HF-aided reaction of Si(OH)3-N(SiH3)2 (SiN cluster model) with liquid water to break the Si-N bond, 3 further explicit waters, etchant at 1 mol/L, associative path / ωB97M-V/SMD//B3LYP-D4 (remark: this method missed its lab check; the change with temperature is unreliable; ωB97M-V's Si-N barriers are far below those from measured etch rates) / activation free energy at 80 °C (largest rise from the reactants or any earlier minimum) 92.6 kJ mol⁻¹ / log₁₀(k_TST/s⁻¹) per bond (80 °C, [etchant] = 1 M) -0.8
H2 adsorbed on bare Ti(0001), coverage 0.84 per nm², reacted: split into 2 × H (on Ti), 1 H-H bond opened / vdW-DF2 (remark: the same calculation in r2SCAN+rVV10 missed its lab check; other products may be lower) / reactive adsorption energy from the gas (negative if exothermic) -1.79 eV
(2×2)-O_fcc/Ir(111) at θ_O = 0.25, Si atom (in C3H9Si; bonded to 3 C, and to O of the surface) of reacted SiMe3Cl (split into C3H9Si (on O) and Cl (on Ir)), coverage 0.98 per nm² / r2SCAN+rVV10 (remark: other products may be lower) / shortest Si–C bond 1.85 Å / max. Si-C bond distance 1.86 Å / r(Si_ads–O_surf) 1.72 Å / height above the topmost non-hydrogen atom of the adsorbate-free surface 1.9 Å
oxygen vacancy in TiN(001)/a-Ta2O5/TiN(001) stack (+5.2 O/nm²), 8.6 Å from the electrode's outer plane at interface 1, in the amorphous Ta2O5, at a site bonded to 3 Ta, 8.6×10¹³ per cm² / r2SCAN (remark: one site in one model) / defect charge state q at the Fermi level of the electrode 2 e / change in the electrode's Bader electron count caused by the defect 0.64 / minimum Ta-Ta distance across the vacant site 3.72 Å
antipolar orthorhombic (Pbca) Hf0.75Zr0.25O2 with uncompensated vacancies on 4.69% of the O sites, stress-free, one quasi-random Hf24Zr8O61 cell / HSE06 on r2SCAN+rVV10 geometries (remark: not checked against measurements) / ΔE relative to the polar Pca2_1 phase -12.0 meV per formula unit
amorphous SiO2 with 4.1 OH/nm², reaction AsH3 → AsH2* + H* (with the H going to the surface's O, opening one of the surface's Si-O bonds), 1.45 nm² cell, gas at 10 Pa / transition-state theory on HSE06-D3(BJ)//r2SCAN+rVV10 (remark: r2SCAN+rVV10 missed its lab check on sticking probabilities; one patch of a glass that a learned potential made; the slab has a lower form) / activation energy for reaction out of the adsorbed state from the Arrhenius equation at 250 °C 2.19 eV / log10 of the forward rate constant from the adsorbed state (s⁻¹) at 250 °C -9.0 / log10 of the backward rate constant (s⁻¹) at 250 °C 2.4 / log10 of the forward turnover frequency in s⁻¹ at 250 °C, neglecting the reverse reaction -15.3
hexagonal La7Rh3 [#186], r2SCAN structure / PBEsol + Boltzmann transport with a constant mean free path (remark: the same calculation in r2SCAN missed its lab check) / weak-field ordinary Hall coefficient at 295 K with the magnetic field along the a axis 1.77 ×10⁻¹⁰ m³/C / initial slope dρ_H/dB of the ordinary Hall resistivity at 295 K for B ∥ c (negative if electron-like) 9.84 ×10⁻¹⁰ m³/C / orientationally averaged weak-field ordinary Hall coefficient at 295 K 4.46 ×10⁻¹⁰ m³/C
magnesium- and silicon-codoped wurtzite AlN, with 8.33% and 8.33% of cation sites occupied, respectively, (0001) film at -2% biaxial strain, one quasi-random Al40Mg4Si4N48 cell, single domain / r2SCAN+rVV10 (remark: not checked against measurements) / elastic modulus C11 430 GPa / elastic modulus C12 167 GPa / elastic modulus C13 109 GPa / elastic modulus C33 420 GPa / elastic modulus C44 109 GPa
reaction Ru(CH2CHCHCH2)(PhEt)* → Ru(CH2CHCCH2)(PhEt)* + H* on Ru(10-15), PhEt: ethylbenzene / rev-vdW-DF2 (remark: this method puts whole depositions too far uphill) / reaction energy with each species adsorbed separately -1.45 eV
Sc-substituted wurtzite GaN (33.3% cation-site substitution), stress-free, one quasi-random Ga32Sc16N48 cell / r2SCAN (remark: the same calculation in HSE06 missed its lab check) / computed band-gap energy (counting any defect levels) 2.9 eV
Ag at the Σ11 (113)[1-10] symmetric tilt grain boundary in fcc Cu, one solute atom per 0.85 nm² / PBEsol (remark: only its sign in r2SCAN was checked against measurements) / Rice-Wang change in work of separation per solute atom, solute at its most stable site on either fracture surface (negative if embrittling) -0.45 eV
freestanding (101)-oriented tetragonal Hf0.5Zr0.5O2 (P42/nmc) thin film with a thickness of 5 cation layers, indexed on a 3.6 × 3.6 × 5.2 Å cell, Hf and Zr in alternate planes, with 1 × (3 O replaced by 2 N) on each face per 45 Å² cell / r2SCAN+rVV10 (remark: not checked against measurements; it may have no barrier to the lower form; only metastable) / distance between cation planes 1 and 2, counting from the side with the higher vacuum potential 2.934 Å / distance between cation planes 2 and 3, counting from the side with the higher vacuum potential 2.999 Å / distance between cation planes 3 and 4, counting from the side with the higher vacuum potential 2.979 Å / distance between cation planes 4 and 5, counting from the side with the higher vacuum potential 2.917 Å
gaseous cyclo[C(CH3)(SiI3)CHCHCHCH], 10 Pa in 100 Pa of N2 / unimolecular rate theory on ωB97M-V//PBE0-D3(BJ) (remark: this method missed its lab check on main-group rates; faster routes may be missing) / common logarithm of the upper bound to the total one-step unimolecular thermal decomposition rate in s⁻¹ at 100 °C -16.8 / common logarithm of the upper bound to the total one-step unimolecular thermal decomposition rate in s⁻¹ at 200 °C -8.8 / common logarithm of the upper bound to the total one-step unimolecular thermal decomposition rate in s⁻¹ at 300 °C -3.7 / common logarithm of the upper bound to the total one-step unimolecular thermal decomposition rate in s⁻¹ at 400 °C -0.1 / lower-limit temperature for total one-step unimolecular decomposition at 0.01 s⁻¹ 340 °C
gaseous WF4(OH)⁺, singlet, cation of: tetrafluoro(hydroxo)tungsten / ωB97X-D3(BJ) / ZPVE 0.606 eV / minimum harmonic frequency ω_min 22 1/cm / max. harmonic vib. freq. 3750 1/cm
an O vacancy with added H near the interface of amorphous HfO2 on amorphous InGaZn4O7, 1.8 Å into the amorphous HfO2 from interface 1 / HSE06 (remark: one site in one model; the passivant doesn't stay bonded at the defect) / net spin magnetic moment in charge state +3 0.00 μ_B / shortest interatomic distance from the H atom to a bonded neighbour, O, charge state +3 0.972 Å / IAO partial charge on H (charge state +3) 0.37 e
reaction Ni(iPr-amd)2* → Ni(CH3CH(CH3)NC(CH3)NC(CH3)CH3)(iPr-amd)* + H* on Ni-terminated δ-Ni2Si(100) (axes b < a < c), iPr-amd: N,N'-diisopropylacetamidinate / harmonic transition-state theory on RPBE//rev-vdW-DF2 (remark: the barrier may be too low, as DFT didn't follow the whole path; the reactant is unbound in this method, so this means little) / log10 kf(200 °C) in s⁻¹ 2.2 / log10 kf(300 °C) in s⁻¹ 4.0 / log10 kf(400 °C) in s⁻¹ 5.3